[r2SCAN+rVV10] Ca12Bi4N3Se (Im-3m, no. 229): absorption cross section per unit volume of a small sphere in water from 400 to 700 nm = 6.4 μm²/μm³, absorption cross section per unit volume of a small sphere in water from 700 to 1350 nm = 2.9 μm²/μm³
[r²SCAN] YFe5B2 (Immm, no. 71): absorption cross section per unit volume of a small sphere in water from 400 to 700 nm = 14 μm²/μm³, absorption cross section per unit volume of a small sphere in water from 700 to 1350 nm = 4.7 μm²/μm³
[r²SCAN] Sc2Pt6B (R-3m, no. 166): absorption cross section per unit volume of a small sphere in water from 400 to 700 nm = 11 μm²/μm³, absorption cross section per unit volume of a small sphere in water from 700 to 1350 nm = 3.1 μm²/μm³
[r²SCAN] Y2GaAlGe (Pmmn, no. 59): absorption cross section per unit volume of a small sphere in water from 400 to 700 nm = 18 μm²/μm³, absorption cross section per unit volume of a small sphere in water from 700 to 1350 nm = 6.0 μm²/μm³